tetragonal TaPd2Cu(110) surface (P4/mmm), 4.0 Å film by rMS-RPBEl (remark: doubtful: it includes the strain energy of another functional's geometry) → specific surface energy 2.0 J m⁻²
rhombohedral ZrNb3C3 (R3m) by HSE06 → near-Fermi-level density of states (DOS, window half-width ≈ 0.2 eV) 0.601 states/eV per atom
RhAlCl6, Ni incorporated on the Rh sublattice (NiRh) in a sheet, 1 in 4 by GAM (remark: doubtful: it includes the strain energy of another functional's geometry) → energy of substitution 0.9 eV
TaZn2 (P63/mmc) by r2SCAN+SOC (remark: doubtful: the average over energy may be far from the value at the Fermi level itself, and can even change the other way) → near-Fermi-level density of states (DOS, window half-width ≈ 0.4 eV) 0.533 states/eV per atom
BeCdSSe (P3m1), neutral Cd vacancy, 36-atom cell by r2SCAN+D3(BJ)-ATM → computed largest gap near E_F 1.651 eV, computed electronic gap between occupied and empty levels 0.000 eV
orthorhombic Sr2NiPt5Ga8 (Imma), far pair by HISS → near-Fermi-level density of states (DOS, window half-width ≈ 0.4 eV) 0.303 states/eV per atom
tetragonal CaPdCuGa2(100) surface (I-4m2), 8.5 Å film by PBEsol → specific surface energy 1.1 J m⁻²
Hf2MoGa5 (I4/mmm), neutral Ga-on-Hf antisite, 32-atom cell by PBEsol → near-Fermi-level density of states (DOS, window half-width ≈ 0.4 eV) 0.470 states/eV per atom